Calculations on monoclinic TiGeSi (space group P2) with PBE yield a volume of 15.1 A^3/atom.
Calculations on CuV2N2O10 (space group P21/c) with r2SCAN yield a maximum spin magnetic moment on a single atom of 0.920 μB.
Calculations on orthorhombic FeCo₃PtNi₃ (space group Pmm2) (+2.4% strain along the [010] axis, no transverse cell relaxation) with EAM (force field) yield a strain energy of 5.990 meV/atom and a stress along the uniaxial loading direction (positive for tension) of 6.791 GPa.
With r2SCAN+rVV10, we obtain for an ultrathin sheet of CdTeMoO₆ (uniaxially strained in-plane by +3%, normal to a shortest lattice vector) a calculated direct gap Eg,dir of 3.618 eV.